Simulation summary

Compound  Space group  System  Theory  Density of states N(E) averaged over approximately E_F ± 0.2 eV [states/eV per atom]
hcp Ir  P63/mmc  (10-10) surface, 9.5 Å film  DFT-PBE  1.209
PdAu  -  (112̄0) surface slab, about 7 Å thick ({110} on the underlying cubic axes), with Pt for the outermost Pd  DFT-r2SCAN  0.816